First-principles data

crystal; case; method; remark; result
monoclinic HfO2; barium–vacancy complex (Ba_Hf–V_O), charge -1, spin 1/2, on the O site with 3 Hf at a mean 2.08 Å, about C1 symmetry, nucleus: Hf with 7 O at 2.03 to 2.26 Å, 3.5 Å from the atom with the most spin; PBEsol on HSE06 geometries; "hardly checked against measurements for such a metal; the orbital term is left out, and may be large; the isotropic part lacks core polarization"; "isotropic ¹⁷⁷Hf hyperfine coupling a 21.5 MHz; axial ¹⁷⁷Hf hyperfine coupling b (A∥ = a + 2b) 0.84 MHz"
α-cristobalite SiO2(101) surface with 4.9 single silanol groups/nm²; "reaction O-Si(OEt)3* + H2O2 → O-Si(OEt)2(OOH)* + EtOH (co-reactant's ligand exchange; following O-H* + Si(OEt)4 → O-Si(OEt)3* + EtOH; the grafted Si is bonded to one O of the surface), 1.63 nm² cell"; HSE06-D3(BJ)//r²SCAN+rVV10; not checked against measurements; "adsorption energy before reaction (negative if bound) -0.62 eV; reaction energy (from the separated reactants to the separated products) 0.49 eV; reaction energy (from the separated reactants to the separated products, at the best site found) 0.16 eV; reaction energy (from the separated reactants to the adsorbed products, before desorption) -0.37 eV; desorption energy of the gaseous product 0.86 eV"